Computed values

* HfTe (P-6m2, hexagonal): r2SCAN mean Bader charge on hafnium atoms 1.28 e, mean Bader charge on tellurium atoms -1.28 e
* BaCu4O4 (P4/nbm, tetragonal): r2SCAN+U maximum ρλ over the transport axes 134 ×10⁻¹⁶ Ω m², spin polarization of the current -100 %
* ScMg2Au8 (C2/m, monoclinic): r2SCAN R at λ = 450 nm 55 %, R at λ = 550 nm 64 %, R at λ = 633 nm 69 %, R at λ = 650 nm 69 %
* V2Ru5Ir (Amm2): r2SCAN theoretical VBM–CBM gap 0.0 eV
* Ni2NbGa (P63/mmc): r2SCAN intraband plasma frequency 2.55 eV, Fermi velocity vF (rms) 2.47 ×10⁵ m/s, product of resistivity and mean free path 21.8 ×10⁻¹⁶ Ω m², minimum plasma frequency 2.02 eV, highest plasma frequency ωp in any direction 2.77 eV, electrical resistivity times electron mean free path (ρ·λ) for transport along the best axis 19.5 ×10⁻¹⁶ Ω m²
* Mg2Ni3Zn (R-3m, rhombohedral): r2SCAN absorption cross section per unit volume of a small sphere in water from 400 to 700 nm 22 μm²/μm³, absorption cross section per unit volume of a small sphere in water from 700 to 1350 nm 4.3 μm²/μm³
* Rh5Pt3 (P4/mmm, tetragonal): r2SCAN unscreened Drude ħω_p 7.47 eV, minimum unscreened ħω_p over polarizations 6.85 eV, plasmonic quality factor −ε1/ε2 at 633 nm 1.0, solar absorptivity of the opaque material 17 %, visible light transmittance of a 10 nm film 12 %, width of the energy range where the principal components of Re ε differ in sign 0.00 eV
* CaCrC (P4/nmm, tetragonal): r2SCAN+rVV10 reflectance dip wavelength 430 nm, reflectance R(λ_dip) 29 %
* Ca2TaPt4Ga3 (P-4m2, tetragonal): r2SCAN intraband plasma frequency 2.34 eV, Fermi velocity vF (rms) 2.85 ×10⁵ m/s, product of resistivity and mean free path 27.6 ×10⁻¹⁶ Ω m², minimum plasma frequency 1.23 eV, highest plasma frequency ωp in any direction 2.73 eV, electrical resistivity times electron mean free path (ρ·λ) for transport along the best axis 20.1 ×10⁻¹⁶ Ω m²
* Ni3Cu (P4/mmm, tetragonal): r2SCAN volume per atom 11 Å^3/atom
* V2Ru5P (Pbam, orthorhombic): r2SCAN N(EF) 0.35 per eV per atom
* KSr2NpO5 (Immm, orthorhombic): r2SCAN+U ΔEf -3.0 eV/atom
* Sc3NiPd2Al3 (P-62m, hexagonal): r2SCAN N(EF) 0.69 per eV per atom
* CaLa2Au3 (Cmmm, orthorhombic): r2SCAN modulus of rigidity (G) 21.7 GPa, Young's modulus E 58.2 GPa, Poisson coefficient 0.34, crystal density 9.71 g/cc, bulk modulus (K) 61.7 GPa, AU 0.09
* spinel CdSc2S4: r2SCAN Pugh's ductility index (B/G) 2.86, compressional wave velocity 5.66 km/s, vt 2.76 km/s, mean sound velocity vm 3.11 km/s, Debye temperature TD 328 K, minimal lattice thermal conductivity (k_min) 0.79 W/(m·K)
* Sc5SbSe4 (Immm, orthorhombic): r2SCAN shortest Sc–Se distance 2.72 Å, shortest Sc–Sb distance 2.78 Å
* Ba7Pd(BO3)6 (R-3, rhombohedral): r2SCAN avg. Bader vol. (Ba) 24.0 Å³, avg. Bader vol. (Pd) 11.8 Å³, avg. Bader vol. (B) 1.7 Å³, avg. Bader vol. (O) 15.6 Å³
* Sc4CoNi2Zn (R-3m): r2SCAN (remark: metallic, and in good metals electrons carry most of the heat) Pugh's ductility index (B/G) 1.85, compressional wave velocity 5.65 km/s, vt 3.16 km/s, mean sound velocity vm 3.52 km/s, Debye temperature TD 413 K, minimal lattice thermal conductivity (k_min) 1.0 W/(m·K)
* LiHgPS4 (I-4, tetragonal): r2SCAN electron effective mass in the ab plane 0.54 m_e, electron effective mass me* along the c direction 0.65 m_e
* Rb2CdTiS4 (Pmmn, orthorhombic): r2SCAN+rVV10 density of states effective mass for electrons 1.8 m_e, electron effective density of states (Nc) at 300 K 5.8e+19 cm⁻³, CB1–CB2 separation 0.04 eV, effective mass (holes) 1.7 m_e, m*_DOS,h 1.8 m_e, Nv at 300 K 5.9e+19 cm⁻³
* La2Mg4IrCu (Amm2, orthorhombic): r2SCAN R at λ = 450 nm 56 %, R at λ = 550 nm 58 %, R at λ = 633 nm 59 %, R at λ = 650 nm 59 %
* NiAgZn6 (P4/mmm, tetragonal): r2SCAN ΔEf -0.1 eV/atom
* Sr3Ga2Sn4 (C2/m, monoclinic): r2SCAN total DOS at the Fermi energy calculated with SOC 0.12 per eV per atom
* Ni2CoTe2 (Ibam, orthorhombic): r2SCAN ΔEf 0.0 eV/atom
* C16H6CuN8 (P-1, triclinic): r2SCAN+rVV10 real dielectric function ε1(633 nm) 3.3, ε″(633 nm) 1.1
* C18H8N4Se2Te2 (P-1, triclinic): r2SCAN+rVV10 intraband plasma frequency 0.64 eV, Fermi velocity vF (rms) 2.32 ×10⁵ m/s, product of resistivity and mean free path 300 ×10⁻¹⁶ Ω m², minimum plasma frequency 0.19 eV, highest plasma frequency ωp in any direction 1.05 eV, electrical resistivity times electron mean free path (ρ·λ) for transport along the best axis 119 ×10⁻¹⁶ Ω m²
* NaTl2HoI6 (R3, rhombohedral): r2SCAN+rVV10 shortest Ho–I distance 2.99 Å, shortest Na–I distance 3.11 Å, shortest Tl–I distance 3.47 Å
* LaAcBiN (P4/nmm, tetragonal): r2SCAN+rVV10 5d-projected electron count per La site in the occupied bands 1.5, centroid of the occupied La 5d PDOS (E_VBM = 0) -2.40 eV, 4f-projected electron count per La site in the occupied bands 0.2, centroid of the occupied La 4f PDOS (E_VBM = 0) -1.82 eV, 6d-projected electron count per Ac site in the occupied bands 1.8, centroid of the occupied Ac 6d PDOS (E_VBM = 0) -2.25 eV
* PrPd2O4 (I41/a): r2SCAN Pr 5d PDOS at EF (states/eV/Pr atom) 0.055, Pd 4d PDOS at EF (states/eV/Pd atom) 1.03, O 2p PDOS at EF (states/eV/O atom) 0.38
* Mo4Cr (I4/m): r2SCAN electric field gradient (EFG) Vzz at molybdenum nuclei 1.26 ×10²¹ V/m², EFG asymmetry parameter η at the Mo site 0.21, absolute value of eQV_zz/h at the molybdenum nucleus 0.671 MHz, highest ν_NQR(Mo) 0.199 MHz, electric field gradient (EFG) Vzz at chromium nuclei 1.53 ×10²¹ V/m², EFG asymmetry parameter η at the Cr site 0.00
* CeEuTe4 (P4mm, tetragonal): r2SCAN+rVV10 total DOS at the Fermi energy calculated with SOC 0.91 per eV per atom
* CuC3N7H4 (P-1, triclinic): r2SCAN+rVV10 ∂Eg/∂p -2.1 meV/GPa, theoretical dE_g/d ln V 0.04 eV, theoretical V(∂Eg^dir/∂V) -0.21 eV, slope of ln(magnetic moment) vs. ln(volume) 0.07, bulk modulus (K) 16.6 GPa